ordered Hf₀.₂₅Ti₀.₇₅S₂ [Cm, #8] | PBEsol | density: 3.972 g/cm3 | mean nearest-neighbour distance: 2.335 Å | lattice parameter a: 11.30 Å | unit cell dimension b: 4.837 Å | unit cell dimension c: 9.748 Å | lattice parameter β (conventional cell): 114.8 deg
Re₂AuNaO₈ [I4̄, #82] | PBEsol | average electron effective mass: 0.71 m_e